Simulation summary

- bare TiN(100), reaction RuO4 → RuO2* + O* + O* (in which further bonds part too), 1.16 nm² cell: r²SCAN+rVV10 (remark: this method missed its lab check on barriers; a higher saddle may lie on the way; other bonds change too) energy of the transition state with respect to the separated reactants -6.99 eV
- Ti(CH₃)Cl₂(ads) → TiCl₂(ads) + CH₃(ads) on γ-TiAl(110) with Al termination: harmonic transition-state theory on optB88-vdW//rev-vdW-DF2 (remark: the same calculation in rev-vdW-DF2 missed its lab check on barriers; the saddle has no imaginary mode on a rigid slab; the saddle is mainly another motion than the bond's breaking) log10(kf/s⁻¹) at 200 °C 6.0, log10(kf/s⁻¹) at 300 °C 7.2, log10(kf/s⁻¹) at 400 °C 8.1, log10 of the reverse rate coefficient in s⁻¹ per surface site at 300 °C, for unit coverages of the reacting species 8.0
- disordered RuO₂ on Ru(0001) with an OH density of 3.8 nm⁻² (ruthenium native-oxide model), inhibitor layer of aniline (bound by aniline + OH* → C6H6N* + H2O), 1.57 nm² periodic slab, molecular surface concentration 0.6 nm⁻²: r²SCAN+rVV10 (remark: one patch of a glass that a learned potential made; sensitive to the site) mean N-Ru bond length to the surface 2.08 angstrom, average Bader partial charge of the largest surface-bound fragment of a molecule -0.18 e, change in the cell's dipole moment from the uninhibited surface (positive if its positive end points outward) 0.31 e Å
- isolated Re⁰–Au⁰ atom pair, unrestricted formalism, lowest electronic state obtained: scalar-relativistic LDA (remark: unlike r2SCAN's) difference between the numbers of majority- and minority-spin electrons at 1 Å 2, difference between the numbers of majority- and minority-spin electrons at 1.1 Å 2, difference between the numbers of majority- and minority-spin electrons at 1.4 Å 0.00, difference between the numbers of majority- and minority-spin electrons at 1.5 Å 0.00, difference between the numbers of majority- and minority-spin electrons at 1.6 Å 2, difference between the numbers of majority- and minority-spin electrons at 2 Å 4
- non-crystalline In–Ga–Zn oxide with [In]:[Ga]:[Zn] = 3:1:1, In atom (bonded to 5 O; 3.86 Å from the defect) at an O vacancy holding two H (charge +2; as one H on metal and a hydroxyl; the missing O was bonded to 3 In; nearest metals In at 1.8 Å, In at 2.5 Å, In at 2.7 Å, Zn at 3.3 Å and In at 3.5 Å): DFT-r2SCAN (remark: not checked against measurements; a learned potential made the glass; without the cell's charged background, about 0.2 eV higher per unit of positive charge; with the core hole its sign may differ) initial-state contribution to the In 1s binding energy shift from the average over In atoms in the defect-free film 0.09 eV, defect-induced initial-state shift in the In 1s binding energy of the same atom -0.15 eV
- reaction Ir(C2H4)2Cp(g) + AlI3(g) + 1/2 H2(g) → IrAl(s) + CpH(g) + 2 C2H4(g) + 3/2 I2(g): ωB97M(2) with measured sublimation enthalpies and rev-vdW-DF2's formation energy of the solid (remark: the same calculation in ωB97M-V missed its lab check) enthalpy change of the reaction at 298 K 2.21 eV
- OH/H₂O-terminated AlN(0001) (3:1 ratio, all surface Al atoms capped), band of the bend of OH bonded to Al (mixed with the torsion of OH2 bonded to Al; the higher in wavenumber of 2 such; 5 modes per cell), lateral cell size 1.0 nm²: r²SCAN+rVV10 (remark: the slab has an unscreened polarization field; noisy force constants) harmonic vibrational frequency (intensity-weighted average) 925 cm^-1, ω_harm (D in place of H) 677 cm^-1
- β-gallium oxide, point defect Y_Ga, octahedral Ga site, neutral charge state, defect concentration 1 × 10²⁰ cm⁻³: r²SCAN + T-matrix and Boltzmann transport (remark: this method missed its lab check; the longest shear waves are probably too slow) average phonon-defect scattering rate at 1 THz 0.34 ns⁻¹
- gas-phase dissociation AlMe(NHtBu) → Al(NHtBu) + CH3: PBE0-D3(BJ)//ωB97X-D3(BJ) (remark: not checked against measurements) ΔE_diss(0 K) 1.76 eV
- the gas-phase dissociative ionization e⁻ + c-C4F6 → C4F5⁺ (SMILES F[C]1C(F)=C(F)C1(F)F) + F + 2 e⁻, parent molecule: hexafluorocyclobutene: CCSD(T)//ωB97X-D3(BJ) thermochemical threshold Eth(0 K) 13.11 eV
- TiO₂(101) (anatase, clean surface), ordered monolayer of the phosphonic acid C12H27O3P (R-PO(OH)2 → RPO3H* + H*, R = dodecyl, H* on a surface anion): rev-vdW-DF2 (remark: this kind of calculation missed its lab check; at one density or more, protons moved, so the layer isn't quite the equation's product) optimal packing density among 2.58, 3.45 and 5.17 (lowest energy per molecule) 2.58 molecules/nm²
- Ir (iridium) [Fm3̄m, #225], Pd solute substituting for Ir at the 60° dislocation with Burgers vector 1/2⟨110⟩, slip vector 1/2⟨110⟩ on (111), line sense along ⟨110⟩, one defect per 8.1 Å of dislocation length: RPBE on PBEsol geometries (remark: the same calculation in r2SCAN missed its lab check in other metals) defect–dislocation interaction energy, with attraction counted as positive 0.43 eV
- SiF₄(ads) → SiF₃(ads) + F(ads) on Si-terminated PtSi(011) (axes b < a < c): r²SCAN+rVV10//rev-vdW-DF2 (remark: not checked against measurements) ΔE of reaction with adsorbates at infinite separation -1.30 eV
- aminated monoclinic HfO₂(001) with bridging NH₂ at 3.8 per nm² and bridging OH at 3.8 per nm², etch step *Hf + *NH2 + HF(g) → *Hf-F + NH3(g) (HF turning NH2 into NH3), lateral cell area of 1.06 nm²: HSE06-D3(BJ)//r²SCAN+rVV10 (remark: not checked against measurements; a better way to the gas may need less; the surface is metastable, as it has a lower form) product desorption energy 1.17 eV
- gaseous IrCl(CO)2, name: dicarbonylchloroiridium: binary-encounter-Bethe (BEB) theory on Hartree-Fock orbitals with an ωB97M-V threshold (remark: not checked against measurements; Hartree-Fock's electronic state may differ from DFT's) electron-impact total ionization cross section (TICS) at 10 eV 0.0577 Å², electron-impact total ionization cross section (TICS) at 12 eV 0.406 Å², electron-impact total ionization cross section (TICS) at 15 eV 1.69 Å², electron-impact total ionization cross section (TICS) at 20 eV 4.10 Å², electron-impact total ionization cross section (TICS) at 30 eV 8.18 Å², electron-impact total ionization cross section (TICS) at 50 eV 11.9 Å²
- gas-phase ion-pair formation e⁻ + Mg(NMe2)(OH) → Mg(NMe2)⁺ + OH⁻ + e⁻: ωB97M-V//ωB97X-D3(BJ) (remark: not checked against measurements; a ground state's spin is unsure) thermochemical threshold Eth(0 K) 9.85 eV